Ba2(BO3)I [P-421m, tetragonal] was studied in PBE, where its mass density equals 4.26 g/cm^3, its E_compound − E_competing phases equals 55 meV per atom and its cohesive energy (E_coh) equals 5.49 eV per atom.
Within r²SCAN, LiSrFeAs2 [P3m1, trigonal] is found to have a mass density of 4.49 g/cm^3, an E_compound − E_competing phases of 102 meV per atom and a cohesive energy (E_coh) of 3.47 eV per atom.
Within r²SCAN, Mn7NiSn [P3m1, trigonal] is found to have a mass density of 6.96 g/cm^3, an E_compound − E_competing phases of 37 meV per atom, a cohesive energy (E_coh) of 3.44 eV per atom and a density of states at the Fermi energy of 0.63 per eV per atom.
Ce4Fe3B6 [R-3m, rhombohedral] was studied in r²SCAN, where its mass density equals 7.34 g/cm^3, its E_compound − E_competing phases equals 17 meV per atom, its cohesive energy (E_coh) equals 5.53 eV per atom and its density of states at the Fermi energy equals 0.64 per eV per atom.
Within r²SCAN, RaFe2As2 [I4/mmm, tetragonal] is found to have a mass density of 7.20 g/cm^3, an E_compound − E_competing phases of -84 meV per atom, a cohesive energy (E_coh) of 3.93 eV per atom and a density of states at the Fermi energy of 0.05 per eV per atom.
LiCl [P63mc] was studied in r²SCAN, where its mass density equals 1.72 g/cm^3, its E_compound − E_competing phases equals -2016 meV per atom and its cohesive energy (E_coh) equals 3.51 eV per atom. Measurements on LiCl (Fm-3m) find a cohesive energy of 162.6 kcal/mol (298 K). Measurements on LiCl (rock salt, Fm-3m) find a density of 2.073 g/cm³ (295 K, X-ray density).
KMnSb [P4/nmm, tetragonal] was studied in PBE, where its mass density equals 4.08 g/cm^3, its E_compound − E_competing phases equals 58 meV per atom and its cohesive energy (E_coh) equals 2.73 eV per atom.
Within r²SCAN+rVV10, La3Mn4As3O4 [P4/mmm, tetragonal] is found to have a mass density of 5.88 g/cm^3, an E_compound − E_competing phases of 97 meV per atom and a cohesive energy (E_coh) of 5.45 eV per atom.